Simulation summary

crystal; space group; functional; formation energy [eV/atom]
Pb2Si3C3Sn2; R3m, #160; MACE-MPA-0 (machine-learned potential); 0.3
Zr2TiKO6; P4/mmm, #123; MACE-MPA-0 (machine-learned potential); -2.7